W16Ge4GaSi27 (I4mm) was studied in mBEEF, where its near-Fermi-level density of states (DOS, window half-width ≈ 0.4 eV) equals 0.164 states/eV per atom.
Within GGA-PBEsol, a (100)-oriented Ti₅Zn₂Al surface (I4/mmm) (t_film = 4.0 Å) is found to have a near-Fermi-level density of states (DOS, window half-width ≈ 0.2 eV) of 1.278 states/eV per atom.